At the r²SCAN level, In incorporated on the Ag sublattice (In_Ag) in AgGa2Se4 (space group P-42m, tetragonal) (1-in-4 replacement) shows an electronic density of states near the Fermi level (within about 0.4 eV) of 0.365 states/eV per atom. According to HSE, Rb2NaMnF6 (space group I4/mmm, tetragonal) has a magnetization M of 0.40 μB/atom.